DFT results

r2SCAN predicts that an In atom (bonded to 6 O; 3.82 Å from the defect) at an O vacancy holding two H (charge +2; as one H on metal and a hydroxyl; the missing O was bonded to 2 In and 1 Zn; nearest metals Zn at 1.9 Å, In at 2.3 Å, In at 2.5 Å, Zn at 2.7 Å and In at 3.4 Å) in a-InZnO (In:Zn = 5:1) (remark: not checked against measurements; a learned potential made the glass; without the cell's charged background, about 0.2 eV higher per unit of positive charge; with the core hole its sign may differ) has an In 1s binding energy shift in the initial-state approximation, relative to the In mean in the pristine film of -0.35 eV and an initial-state In 1s core-level binding energy shift relative to the same atom in the defect-free structure of 0.06 eV.
r2SCAN gives an In atom (bonded to 5 O; 3.80 Å from the defect) at an O vacancy with one H 3.5 Å away (charge -1; as H on metal; the missing O was bonded to 1 In and 3 Zn; the metals nearest to the vacant site are Zn at 1.5 Å, Zn at 2.0 Å, Zn at 2.1 Å, In at 2.1 Å and In at 3.5 Å) in a-InZnO (In:Zn = 1:3) (remark: not checked against measurements; a learned potential made the glass; it may ionize in a larger cell; metals trap two of the electrons, and in HSE06 such forms are almost never as stable as charge +1; without the cell's charged background, about 0.2 eV higher per unit of positive charge; with the core hole its sign may differ) an In 1s binding energy shift in the initial-state approximation, relative to the In mean in the pristine film of 0.19 eV and an initial-state In 1s core-level binding energy shift relative to the same atom in the defect-free structure of -0.10 eV.
r2SCAN predicts that an In atom (bonded to 5 O and 1 H; to 6 O without the defect; 2.05 Å from the defect) at an O vacancy with one H 2.5 Å away (charge -1; as H on metal; the missing O was bonded to 2 In, 1 Ga and 1 Zn; the metals nearest to the vacant site are In at 1.6 Å, Ga at 1.7 Å, Zn at 2.3 Å, In at 2.6 Å and In at 3.5 Å) in a-In–Ga–Zn–O with cation ratio In:Ga:Zn = 2:3:1 (remark: not checked against measurements; a learned potential made the glass; metals trap two of the electrons, and in HSE06 such forms are almost never as stable as charge +1; without the cell's charged background, about 0.2 eV higher per unit of positive charge; with the core hole its sign may differ) has an In 1s binding energy shift in the initial-state approximation, relative to the In mean in the pristine film of 0.03 eV and an initial-state In 1s core-level binding energy shift relative to the same atom in the defect-free structure of 0.14 eV.
r2SCAN predicts that an In atom (bonded to 6 O; 3.21 Å from the defect) at interstitial H (charge -1; as H on metal; nearest metals Zn at 1.7 Å, In at 1.8 Å, Zn at 2.7 Å, Zn at 2.8 Å and Zn at 3.0 Å) in amorphous In-Ga-Zn oxide (In:Ga:Zn = 2:1:3) (remark: not checked against measurements; a learned potential made the glass; usually not the lowest form at this charge; includes a lasting rearrangement of the glass; without the cell's charged background, about 0.2 eV higher per unit of positive charge; with the core hole its sign may differ) has an In 1s binding energy shift in the initial-state approximation, relative to the In mean in the pristine film of 0.01 eV and an initial-state In 1s core-level binding energy shift relative to the same atom in the defect-free structure of -0.08 eV.